Simulation summary

optB88-vdW//rev-vdW-DF2 gives the reaction H2O2* → OOH* + H* on Ir(111) precovered with 2.9 CH2CHCH2 per nm² (1.03 nm² cell) (remark: the same calculation in rev-vdW-DF2 missed its lab check on clean surfaces' barriers) an activation barrier relative to the adsorbed reactant of 0.58 eV. optB88-vdW//rev-vdW-DF2 gives the reaction Hf(CH3O)(MeCp)2(CH3)(NH2)* → Hf(CH3O)(MeCp)2(NH2)* + CH3* on Hf/N-terminated HfN(100) (remark: the same calculation in rev-vdW-DF2 missed its lab check; only an estimate, as no saddle converged) an activation barrier relative to the adsorbed reactant of 0.94 eV. optB88-vdW//rev-vdW-DF2 predicts that the reaction SiH4* → SiH3* + H* on Si-terminated CoSi2(111) precovered with 3.4 acac per nm² (1.49 nm² cell, acac: acetylacetonate) (remark: the same calculation in rev-vdW-DF2 missed its lab check on clean surfaces' barriers; the surface itself rearranges; the layer rearranges into a lower form than its reference; the layer has a lower arrangement that the search missed; counts from the reactant's rearranged layer; the top may be too high, as its layer is in a higher form than the reactant's) has an activation barrier relative to the adsorbed reactant of 1.26 eV. rev-vdW-DF2 predicts that decomposition of adsorbed HCOOH to adsorbed HCO and adsorbed OH on Ru(10-15) with 8.9 preadsorbed O atoms per nm² (1.35 nm² cell) (remark: this method missed its lab check on clean surfaces' barriers; the barrier may be too high, as the path starts above the reactants' lowest state; the layer rearranges into a higher form than its reference, and a lower one may exist; the search may have missed a lower arrangement of the layer) has an activation barrier relative to the adsorbed reactant of 1.27 eV and a transition-state energy relative to that on the clean surface, both referenced to the gas phase of 1.16 eV.